Simulation summary

tetragonal Cu9Ga2La (I41/amd) by DFT-r2SCAN → plasma energy in r2SCAN 4.30 eV, resistivity at 300 K of a square wire 8 nm wide in r2SCAN 41.7 μΩ cm, phonon-limited resistivity at 77 K by Ziman's formula in r2SCAN 5.72 μΩ cm, Drude lifetime of the electrons at 300 K in r2SCAN 8.6 fs, rise of the phonon-limited resistivity with temperature at 300 K in r2SCAN 0.351 % per K, ratio of the highest to the lowest resistivity by direction in r2SCAN 1.20
monoclinic BaHg2Mg3 (C2/m) by DFT-r2SCAN → plasma energy in r2SCAN 3.43 eV, resistivity at 300 K of a square wire 8 nm wide in r2SCAN 38.5 μΩ cm, phonon-limited resistivity at 77 K by Ziman's formula in r2SCAN 9.80 μΩ cm, Drude lifetime of the electrons at 300 K in r2SCAN 8.8 fs, rise of the phonon-limited resistivity with temperature at 300 K in r2SCAN 0.347 % per K, ratio of the highest to the lowest resistivity by direction 2.39
rhombohedral BGaPt3 (R32) by DFT-r2SCAN → plasma energy in r2SCAN 3.23 eV, resistivity at 300 K of a square wire 8 nm wide in r2SCAN 49.4 μΩ cm, phonon-limited resistivity at 77 K by Ziman's formula in r2SCAN 10.70 μΩ cm, Drude lifetime of the electrons at 300 K 9.1 fs, rise of the phonon-limited resistivity with temperature at 300 K in r2SCAN 0.357 % per K, ratio of the highest to the lowest resistivity by direction in r2SCAN 2.05
cubic C4HfTa3 (Pm-3m) by the bands' velocities (r2SCAN, with PBEsol's spin-orbit correction) → plasma energy in r2SCAN 7.31 eV
orthorhombic N4SiTi6 (Cmcm) by DFT-r2SCAN → plasma energy in r2SCAN 3.15 eV, resistivity at 300 K of a square wire 8 nm wide in r2SCAN 56.8 μΩ cm, phonon-limited resistivity at 77 K by Ziman's formula in r2SCAN 4.83 μΩ cm, Drude lifetime of the electrons at 300 K in r2SCAN 8.0 fs, rise of the phonon-limited resistivity with temperature at 300 K in r2SCAN 0.436 % per K, ratio of the highest to the lowest resistivity by direction in r2SCAN 1.79
tetragonal AlIr2Nb (P4/mmm) by the bands' velocities (r2SCAN, with PBEsol's spin-orbit correction) → plasma energy in r2SCAN 6.40 eV
monoclinic Ho2Sc3Se6 (C2/m) by DFT-r2SCAN → plasma energy in r2SCAN 4.00 eV, resistivity at 300 K of a square wire 8 nm wide in r2SCAN 53.9 μΩ cm, phonon-limited resistivity at 77 K by Ziman's formula in r2SCAN 5.50 μΩ cm, Drude lifetime of the electrons at 300 K in r2SCAN 8.9 fs, rise of the phonon-limited resistivity with temperature at 300 K in r2SCAN 0.360 % per K, ratio of the highest to the lowest resistivity by direction in r2SCAN 1.38
W3B2 (P4/mbm) by the bands' velocities (r2SCAN, with PBEsol's spin-orbit correction) → plasma energy in r2SCAN 5.67 eV
tetragonal BaLaPb (I4/mmm) by the bands' velocities (r2SCAN, with PBEsol's spin-orbit correction) → plasma energy in r2SCAN 1.66 eV
orthorhombic GeNiSc (Pnma) by DFT-r2SCAN → plasma energy in r2SCAN 3.56 eV, Drude lifetime of the electrons at 300 K 11.5 fs, rise of the phonon-limited resistivity with temperature at 300 K 0.365 % per K, ratio of the highest to the lowest resistivity by direction 2.36, phonon-limited resistivity at 300 K along the best direction 21.58 μΩ cm
tetragonal Cd6Nd (P4/mmm) by DFT-r2SCAN → plasma energy in r2SCAN 4.79 eV, resistivity at 300 K of a square wire 8 nm wide in r2SCAN 64.2 μΩ cm, phonon-limited resistivity at 77 K by Ziman's formula in r2SCAN 12.85 μΩ cm, Drude lifetime of the electrons at 300 K in r2SCAN 3.9 fs, rise of the phonon-limited resistivity with temperature at 300 K in r2SCAN 0.338 % per K, ratio of the highest to the lowest resistivity by direction 1.14
trigonal Li2Ni3Zn4 (P-3m1) by DFT-r2SCAN → plasma energy in r2SCAN 6.08 eV, resistivity at 300 K of a square wire 8 nm wide in r2SCAN 15.3 μΩ cm, phonon-limited resistivity at 77 K by Ziman's formula in r2SCAN 1.26 μΩ cm, Drude lifetime of the electrons at 300 K in r2SCAN 16.8 fs, rise of the phonon-limited resistivity with temperature at 300 K in r2SCAN 0.367 % per K, ratio of the highest to the lowest resistivity by direction 1.23
hexagonal Pb3TeZr5 (P63/mcm) by DFT-r2SCAN → plasma energy in r2SCAN 2.10 eV, resistivity at 300 K of a square wire 8 nm wide in r2SCAN 74.2 μΩ cm, phonon-limited resistivity at 77 K by Ziman's formula in r2SCAN 12.66 μΩ cm, Drude lifetime of the electrons at 300 K 17.34 fs, rise of the phonon-limited resistivity with temperature at 300 K in r2SCAN 0.348 % per K, ratio of the highest to the lowest resistivity by direction in r2SCAN 1.90
Nd2MgNi2 (P4/mbm) by DFT-r2SCAN → plasma energy in r2SCAN 3.29 eV, resistivity at 300 K of a square wire 8 nm wide in r2SCAN 59.6 μΩ cm, phonon-limited resistivity at 77 K by Ziman's formula in r2SCAN 10.74 μΩ cm, Drude lifetime of the electrons at 300 K in r2SCAN 8.4 fs, rise of the phonon-limited resistivity with temperature at 300 K in r2SCAN 0.347 % per K, ratio of the highest to the lowest resistivity by direction 1.26
MgPt3Ga3 (R-3) by DFT-r2SCAN → plasma energy in r2SCAN 3.47 eV, resistivity at 300 K of a square wire 8 nm wide in r2SCAN 51.6 μΩ cm, phonon-limited resistivity at 77 K by Ziman's formula in r2SCAN 5.02 μΩ cm, Drude lifetime of the electrons at 300 K in r2SCAN 14.9 fs, rise of the phonon-limited resistivity with temperature at 300 K 0.354 % per K, ratio of the highest to the lowest resistivity by direction in r2SCAN 1.29
monoclinic C4InNb8 (C2/m) by DFT-r2SCAN → plasma energy in r2SCAN 2.79 eV, resistivity at 300 K of a square wire 8 nm wide in r2SCAN 53.2 μΩ cm, phonon-limited resistivity at 77 K by Ziman's formula in r2SCAN 8.02 μΩ cm, Drude lifetime of the electrons at 300 K in r2SCAN 9.3 fs, rise of the phonon-limited resistivity with temperature at 300 K in r2SCAN 0.399 % per K, ratio of the highest to the lowest resistivity by direction 2.51
Ni3PdSi4 (P21/m) by DFT-r2SCAN → plasma energy in r2SCAN 5.05 eV, resistivity at 300 K of a square wire 8 nm wide in r2SCAN 19.3 μΩ cm, phonon-limited resistivity at 77 K by Ziman's formula in r2SCAN 1.86 μΩ cm, Drude lifetime of the electrons at 300 K in r2SCAN 13.6 fs, rise of the phonon-limited resistivity with temperature at 300 K in r2SCAN 0.380 % per K, ratio of the highest to the lowest resistivity by direction 1.33
Ti2CuSi4 (Cmcm) by DFT-r2SCAN → plasma energy in r2SCAN 2.89 eV, resistivity at 300 K of a square wire 8 nm wide in r2SCAN 42.6 μΩ cm, phonon-limited resistivity at 77 K by Ziman's formula in r2SCAN 1.98 μΩ cm, Drude lifetime of the electrons at 300 K in r2SCAN 19.3 fs, rise of the phonon-limited resistivity with temperature at 300 K in r2SCAN 0.429 % per K, ratio of the highest to the lowest resistivity by direction in r2SCAN 4.00
Sc5Se6 (C2/m) by DFT-r2SCAN → plasma energy in r2SCAN 3.90 eV, resistivity at 300 K of a square wire 8 nm wide in r2SCAN 51.2 μΩ cm, phonon-limited resistivity at 77 K by Ziman's formula in r2SCAN 5.12 μΩ cm, Drude lifetime of the electrons at 300 K in r2SCAN 8.8 fs, rise of the phonon-limited resistivity with temperature at 300 K in r2SCAN 0.367 % per K, ratio of the highest to the lowest resistivity by direction 1.44
rhombohedral FN2Na2 (R-3m) by DFT-r2SCAN → plasma energy in r2SCAN 2.40 eV, resistivity at 300 K of a square wire 8 nm wide in r2SCAN 47.1 μΩ cm, phonon-limited resistivity at 77 K by Ziman's formula 8.68 μΩ cm, Drude lifetime of the electrons at 300 K in r2SCAN 16.6 fs, rise of the phonon-limited resistivity with temperature at 300 K in r2SCAN 0.358 % per K, ratio of the highest to the lowest resistivity by direction in r2SCAN 30.32
orthorhombic BiSc3Te2 (Immm) by DFT-r2SCAN → plasma energy in r2SCAN 4.15 eV, resistivity at 300 K of a square wire 8 nm wide in r2SCAN 49.6 μΩ cm, phonon-limited resistivity at 77 K by Ziman's formula in r2SCAN 7.44 μΩ cm, Drude lifetime of the electrons at 300 K in r2SCAN 6.9 fs, rise of the phonon-limited resistivity with temperature at 300 K in r2SCAN 0.352 % per K, ratio of the highest to the lowest resistivity by direction in r2SCAN 1.13
orthorhombic B4Ti3 (Immm) by DFT-r2SCAN → plasma energy in r2SCAN 4.07 eV, resistivity at 300 K of a square wire 8 nm wide in r2SCAN 15.8 μΩ cm, phonon-limited resistivity at 77 K by Ziman's formula in r2SCAN 0.44 μΩ cm, Drude lifetime of the electrons at 300 K in r2SCAN 22.7 fs, rise of the phonon-limited resistivity with temperature at 300 K in r2SCAN 0.505 % per K, ratio of the highest to the lowest resistivity by direction 2.27
monoclinic HfN5Sc5 (C2/m) by DFT-r2SCAN → plasma energy in r2SCAN 3.82 eV, resistivity at 300 K of a square wire 8 nm wide in r2SCAN 34.3 μΩ cm, phonon-limited resistivity at 77 K by Ziman's formula in r2SCAN 0.89 μΩ cm, Drude lifetime of the electrons at 300 K in r2SCAN 16.8 fs, rise of the phonon-limited resistivity with temperature at 300 K 0.499 % per K, ratio of the highest to the lowest resistivity by direction in r2SCAN 1.27
V-phase AlSc2Si2 by DFT-r2SCAN → plasma energy in r2SCAN 3.33 eV, resistivity at 300 K of a square wire 8 nm wide in r2SCAN 45.3 μΩ cm, phonon-limited resistivity at 77 K by Ziman's formula 2.36 μΩ cm, Drude lifetime of the electrons at 300 K in r2SCAN 16.5 fs, rise of the phonon-limited resistivity with temperature at 300 K in r2SCAN 0.408 % per K, ratio of the highest to the lowest resistivity by direction in r2SCAN 1.20
trigonal AsSc4Te3 (P-3m1), spin-orbit: if heavy by the bands' velocities (r2SCAN, with PBEsol's spin-orbit correction) → plasma energy in r2SCAN 2.72 eV
Hf2SnC MAX phase (P63/mmc) by DFT-r2SCAN → plasma energy in r2SCAN 5.29 eV, resistivity at 300 K of a square wire 8 nm wide in r2SCAN 24.4 μΩ cm, phonon-limited resistivity at 77 K by Ziman's formula in r2SCAN 2.51 μΩ cm, Drude lifetime of the electrons at 300 K in r2SCAN 11.3 fs, rise of the phonon-limited resistivity with temperature at 300 K 0.379 % per K, ratio of the highest to the lowest resistivity by direction in r2SCAN 2.09
tetragonal Bi4Nd5Te (I4/m) by DFT-r2SCAN → plasma energy in r2SCAN 3.03 eV, resistivity at 300 K of a square wire 8 nm wide in r2SCAN 52.3 μΩ cm, phonon-limited resistivity at 77 K by Ziman's formula in r2SCAN 5.72 μΩ cm, Drude lifetime of the electrons at 300 K in r2SCAN 18.5 fs, rise of the phonon-limited resistivity with temperature at 300 K in r2SCAN 0.346 % per K, ratio of the highest to the lowest resistivity by direction in r2SCAN 1.01
tetragonal La2OSb (P4/nmm) by the bands' velocities (r2SCAN, with PBEsol's spin-orbit correction) → plasma energy in r2SCAN 3.22 eV
orthorhombic Ga3MgPr (Cmcm) by DFT-r2SCAN → plasma energy in r2SCAN 4.06 eV, resistivity at 300 K of a square wire 8 nm wide in r2SCAN 42.4 μΩ cm, phonon-limited resistivity at 77 K by Ziman's formula in r2SCAN 7.23 μΩ cm, Drude lifetime of the electrons at 300 K in r2SCAN 7.6 fs, rise of the phonon-limited resistivity with temperature at 300 K 0.352 % per K, ratio of the highest to the lowest resistivity by direction in r2SCAN 2.72
hexagonal AlHf3N2 (P63/mmc) by the bands' velocities (r2SCAN, with PBEsol's spin-orbit correction) → plasma energy in r2SCAN 2.76 eV
orthorhombic AlLuSi (Cmcm) by the bands' velocities (r2SCAN, with PBEsol's spin-orbit correction) → plasma energy in r2SCAN 4.49 eV
orthorhombic CCd2Th3 (Cmmm) by the bands' velocities (r2SCAN, with PBEsol's spin-orbit correction) → plasma energy in r2SCAN 3.21 eV